Simulation summary

| compound | symmetry | functional | remark | heat of formation [eV per atom] |
|---|---|---|---|---|
| RhTaO4 (rhodium tantalum oxide) | P2/c | BEEF-vdW | doubtful: it includes the strain energy of another functional's geometry | -1.9 |
| InGeBr3 | R-3 | r2SCAN | doubtful: it includes the strain energy of another functional's geometry | -0.7 |
| YNiZn3 | P21/m | r2SCAN-L | doubtful: it includes the strain energy of another functional's geometry | -0.3 |
| RhAuCuZn | F-43m | HSE06 | doubtful: it includes the strain energy of another functional's geometry | -0.3 |
| Al2BAs3 | Imm2 | PET-OMat-S+D3(BJ) (machine-learned potential) | - | -0.2 |
| KLi2LuSb2 (potassium lithium lutetium antimonide) | P-3m1 | HSE06 | - | -0.9 |
| intermetallic TiMo5Al2 | P-4m2 | vdW-DF3-opt2 | doubtful: it includes the strain energy of another functional's geometry | -0.3 |
| intermetallic WNi3 | P6_3/mmc | HSE06 | doubtful: it includes the strain energy of another functional's geometry | 0.1 |